Calculated properties

r²SCAN gives Cu3Ag (P4/nmm) a plasma frequency of 8.33 eV, a rms Fermi velocity of 11.1 ×10⁵ m/s, a resistivity times mean free path of 8.08 ×10⁻¹⁶ Ω m², a lowest plasma frequency of 8.26 eV, a highest plasma frequency of 8.46 eV and a resistivity times mean free path along best axis of 7.90 ×10⁻¹⁶ Ω m².

r2SCAN+rVV10 predicts that La5Sn2N2 (P4/mmm) has a plasma frequency of 2.15 eV, a rms Fermi velocity of 3.83 ×10⁵ m/s, a resistivity times mean free path of 42.1 ×10⁻¹⁶ Ω m², a lowest plasma frequency of 1.40 eV, a highest plasma frequency of 2.44 eV and a resistivity times mean free path along best axis of 33.6 ×10⁻¹⁶ Ω m².

r²SCAN gives La2AuZn4Ge3 (P-4m2) a plasma frequency of 3.40 eV, a rms Fermi velocity of 6.98 ×10⁵ m/s, a resistivity times mean free path of 32.4 ×10⁻¹⁶ Ω m², a lowest plasma frequency of 1.29 eV, a highest plasma frequency of 4.06 eV and a resistivity times mean free path along best axis of 23.3 ×10⁻¹⁶ Ω m².

r²SCAN predicts that NbV3Ga2 (C2/m) has a plasma frequency of 2.43 eV, a rms Fermi velocity of 2.46 ×10⁵ m/s, a resistivity times mean free path of 21.8 ×10⁻¹⁶ Ω m², a lowest plasma frequency of 2.28 eV, a highest plasma frequency of 2.63 eV and a resistivity times mean free path along best axis of 18.8 ×10⁻¹⁶ Ω m².

r²SCAN gives ScHfZr2As4 (P2/m) a plasma frequency of 4.79 eV, a rms Fermi velocity of 6.38 ×10⁵ m/s, a resistivity times mean free path of 14.6 ×10⁻¹⁶ Ω m², a lowest plasma frequency of 4.57 eV, a highest plasma frequency of 4.94 eV and a resistivity times mean free path along best axis of 13.8 ×10⁻¹⁶ Ω m².

r2SCAN+rVV10 gives Tl3Cr2PaSe6 (C2/m) a plasma frequency of 1.49 eV, a rms Fermi velocity of 2.12 ×10⁵ m/s, a resistivity times mean free path of 50.6 ×10⁻¹⁶ Ω m², a lowest plasma frequency of 1.38 eV, a highest plasma frequency of 1.66 eV and a resistivity times mean free path along best axis of 42.5 ×10⁻¹⁶ Ω m².

r²SCAN predicts that La4ZnGa3 (I4/mmm) has a plasma frequency of 2.90 eV, a rms Fermi velocity of 3.24 ×10⁵ m/s, a resistivity times mean free path of 23.4 ×10⁻¹⁶ Ω m², a lowest plasma frequency of 2.78 eV, a highest plasma frequency of 3.12 eV and a resistivity times mean free path along best axis of 23.2 ×10⁻¹⁶ Ω m².

r2SCAN+rVV10 predicts that NiRu3Sb12 (R-3) has a plasma frequency of 1.84 eV, a rms Fermi velocity of 2.27 ×10⁵ m/s, a resistivity times mean free path of 38.0 ×10⁻¹⁶ Ω m², a lowest plasma frequency of 1.73 eV, a highest plasma frequency of 1.89 eV and a resistivity times mean free path along best axis of 36.3 ×10⁻¹⁶ Ω m².

r²SCAN predicts that Y2ScRhGa3Sn2 (Amm2) has a plasma frequency of 2.96 eV, a rms Fermi velocity of 4.37 ×10⁵ m/s, a resistivity times mean free path of 26.3 ×10⁻¹⁶ Ω m², a lowest plasma frequency of 2.85 eV, a highest plasma frequency of 3.09 eV and a resistivity times mean free path along best axis of 22.2 ×10⁻¹⁶ Ω m².

r²SCAN gives La2NiPt6Ge (C2/m) a plasma frequency of 2.92 eV, a rms Fermi velocity of 4.12 ×10⁵ m/s, a resistivity times mean free path of 25.0 ×10⁻¹⁶ Ω m², a lowest plasma frequency of 2.71 eV, a highest plasma frequency of 3.17 eV and a resistivity times mean free path along best axis of 21.4 ×10⁻¹⁶ Ω m².

r²SCAN gives Ni2Sb (P4/nmm) a plasma frequency of 5.05 eV, a rms Fermi velocity of 4.67 ×10⁵ m/s, a resistivity times mean free path of 9.64 ×10⁻¹⁶ Ω m², a lowest plasma frequency of 4.73 eV, a highest plasma frequency of 5.20 eV and a resistivity times mean free path along best axis of 9.04 ×10⁻¹⁶ Ω m².

r²SCAN gives La2NiRhSn4 (Amm2) a plasma frequency of 3.94 eV, a rms Fermi velocity of 5.55 ×10⁵ m/s, a resistivity times mean free path of 18.6 ×10⁻¹⁶ Ω m², a lowest plasma frequency of 2.61 eV, a highest plasma frequency of 4.55 eV and a resistivity times mean free path along best axis of 13.3 ×10⁻¹⁶ Ω m².

r²SCAN predicts that Sc8C3As2 (C2/m) has a plasma frequency of 1.67 eV, a rms Fermi velocity of 1.88 ×10⁵ m/s, a resistivity times mean free path of 36.0 ×10⁻¹⁶ Ω m², a lowest plasma frequency of 1.24 eV, a highest plasma frequency of 1.89 eV and a resistivity times mean free path along best axis of 28.2 ×10⁻¹⁶ Ω m².

r²SCAN predicts that Sr2Zn3Al (Fmmm) has a plasma frequency of 4.57 eV, a rms Fermi velocity of 5.72 ×10⁵ m/s, a resistivity times mean free path of 14.7 ×10⁻¹⁶ Ω m², a lowest plasma frequency of 3.31 eV, a highest plasma frequency of 5.10 eV and a resistivity times mean free path along best axis of 12.1 ×10⁻¹⁶ Ω m².

r2SCAN+U gives Sr2CrReO6 (Fm-3m) a plasma frequency of 2.38 eV, a rms Fermi velocity of 3.23 ×10⁵ m/s, a resistivity times mean free path of 28.8 ×10⁻¹⁶ Ω m² and a spin polarisation of current of -100 %.

r²SCAN predicts that ordered LaGe1.5Si0.5 (Imm2) has a plasma frequency of 4.44 eV, a rms Fermi velocity of 6.39 ×10⁵ m/s, a resistivity times mean free path of 17.2 ×10⁻¹⁶ Ω m², a lowest plasma frequency of 4.11 eV, a highest plasma frequency of 4.91 eV and a resistivity times mean free path along best axis of 15.2 ×10⁻¹⁶ Ω m².

r2SCAN+rVV10 predicts that CaY3As4 (P2/c) has a plasma frequency of 2.80 eV, a rms Fermi velocity of 4.62 ×10⁵ m/s, a resistivity times mean free path of 31.5 ×10⁻¹⁶ Ω m², a lowest plasma frequency of 2.50 eV, a highest plasma frequency of 3.01 eV and a resistivity times mean free path along best axis of 27.7 ×10⁻¹⁶ Ω m².

r²SCAN predicts that La2Rh5As2 (P4/mmm) has a plasma frequency of 3.24 eV, a rms Fermi velocity of 4.98 ×10⁵ m/s, a resistivity times mean free path of 26.0 ×10⁻¹⁶ Ω m², a lowest plasma frequency of 3.13 eV, a highest plasma frequency of 3.29 eV and a resistivity times mean free path along best axis of 23.9 ×10⁻¹⁶ Ω m².

r²SCAN predicts that ZrMnAs (P-62m) has a plasma frequency of 2.18 eV, a rms Fermi velocity of 2.49 ×10⁵ m/s, a resistivity times mean free path of 28.0 ×10⁻¹⁶ Ω m², a lowest plasma frequency of 2.10 eV, a highest plasma frequency of 2.22 eV and a resistivity times mean free path along best axis of 27.5 ×10⁻¹⁶ Ω m².

r²SCAN gives Rb4IrF10 (I4/m) a plasma frequency of 0.55 eV, a rms Fermi velocity of 0.55 ×10⁵ m/s, a resistivity times mean free path of 132 ×10⁻¹⁶ Ω m², a lowest plasma frequency of 0.16 eV, a highest plasma frequency of 0.92 eV and a resistivity times mean free path along best axis of 55.5 ×10⁻¹⁶ Ω m².

r²SCAN gives NiCu3 (R-3m) a plasma frequency of 6.98 eV, a rms Fermi velocity of 6.97 ×10⁵ m/s, a resistivity times mean free path of 7.45 ×10⁻¹⁶ Ω m², a lowest plasma frequency of 6.50 eV, a highest plasma frequency of 7.20 eV and a resistivity times mean free path along best axis of 6.78 ×10⁻¹⁶ Ω m².

r2SCAN+U+rVV10 predicts that Rb3Mn2Br8 (R-3m) has a plasma frequency of 1.07 eV, a rms Fermi velocity of 1.49 ×10⁵ m/s, a resistivity times mean free path of 74.4 ×10⁻¹⁶ Ω m², a lowest plasma frequency of 0.13 eV, a highest plasma frequency of 1.30 eV and a resistivity times mean free path along best axis of 50.0 ×10⁻¹⁶ Ω m².

r²SCAN gives Ti5Zn2Sn (I4/mmm) a plasma frequency of 3.14 eV, a rms Fermi velocity of 3.18 ×10⁵ m/s, a resistivity times mean free path of 17.6 ×10⁻¹⁶ Ω m², a lowest plasma frequency of 2.33 eV, a highest plasma frequency of 3.47 eV and a resistivity times mean free path along best axis of 15.3 ×10⁻¹⁶ Ω m².

r²SCAN gives La3PtO7 (Cmcm) a plasma frequency of 0.96 eV, a rms Fermi velocity of 1.14 ×10⁵ m/s, a resistivity times mean free path of 65.6 ×10⁻¹⁶ Ω m², a lowest plasma frequency of 0.73 eV, a highest plasma frequency of 1.14 eV and a resistivity times mean free path along best axis of 48.8 ×10⁻¹⁶ Ω m².

r2SCAN+rVV10 predicts that VTe2 (R3m) has a plasma frequency of 0.41 eV, a rms Fermi velocity of 1.38 ×10⁵ m/s, a resistivity times mean free path of 437 ×10⁻¹⁶ Ω m², a lowest plasma frequency of 0.37 eV, a highest plasma frequency of 0.50 eV and a resistivity times mean free path along best axis of 374 ×10⁻¹⁶ Ω m².

r²SCAN gives LiCm2IrO6 (P21/c) a plasma frequency of 0.52 eV, a rms Fermi velocity of 0.98 ×10⁵ m/s, a resistivity times mean free path of 202 ×10⁻¹⁶ Ω m², a lowest plasma frequency of 0.33 eV, a highest plasma frequency of 0.63 eV and a resistivity times mean free path along best axis of 158 ×10⁻¹⁶ Ω m².

r²SCAN predicts that Li2CaIn (Fm-3m) has a plasma frequency of 4.22 eV, a rms Fermi velocity of 4.70 ×10⁵ m/s and a resistivity times mean free path of 14.7 ×10⁻¹⁶ Ω m².

r2SCAN+rVV10 gives SrLa4As5 (Immm) a plasma frequency of 2.25 eV, a rms Fermi velocity of 2.88 ×10⁵ m/s, a resistivity times mean free path of 30.9 ×10⁻¹⁶ Ω m², a lowest plasma frequency of 1.81 eV, a highest plasma frequency of 2.54 eV and a resistivity times mean free path along best axis of 24.4 ×10⁻¹⁶ Ω m².

r2SCAN+rVV10 predicts that Rb2CeThS4 (P2/m) has a plasma frequency of 1.49 eV, a rms Fermi velocity of 1.93 ×10⁵ m/s, a resistivity times mean free path of 46.3 ×10⁻¹⁶ Ω m², a lowest plasma frequency of 0.93 eV, a highest plasma frequency of 1.71 eV and a resistivity times mean free path along best axis of 34.7 ×10⁻¹⁶ Ω m².

r²SCAN gives VMnRu2 (Fm-3m) a plasma frequency of 4.44 eV, a rms Fermi velocity of 3.94 ×10⁵ m/s, a resistivity times mean free path of 11.5 ×10⁻¹⁶ Ω m² and a spin polarisation of current of 73 %.

r²SCAN predicts that Li4RhH4 (I4/m) has a plasma frequency of 4.01 eV, a rms Fermi velocity of 6.60 ×10⁵ m/s, a resistivity times mean free path of 20.5 ×10⁻¹⁶ Ω m², a lowest plasma frequency of 3.46 eV, a highest plasma frequency of 4.93 eV and a resistivity times mean free path along best axis of 14.9 ×10⁻¹⁶ Ω m².

r²SCAN predicts that Zr2Rh12Si7 (P-3) has a plasma frequency of 0.97 eV, a rms Fermi velocity of 1.86 ×10⁵ m/s, a resistivity times mean free path of 108 ×10⁻¹⁶ Ω m², a lowest plasma frequency of 0.80 eV, a highest plasma frequency of 1.24 eV and a resistivity times mean free path along best axis of 74.3 ×10⁻¹⁶ Ω m².